{"formula": "B at the Cu(111)/Ta-terminated rock-salt TaN(111) coincidence interface", "case": "solute coverage 1 atom per 0.72 nm², 13:9 coincidence cell, 13.9° rotation, TaN strained -2.3% and -2.3%", "xc": "DFT (r2SCAN)", "remark": "not checked against measurements; an idealized interface, with no sites tried inside the TaN; the partner has distorted", "impurity segregation energy at the preferred site with respect to an interstitial position in bulk Cu (negative = exothermic) [eV]": -1.81}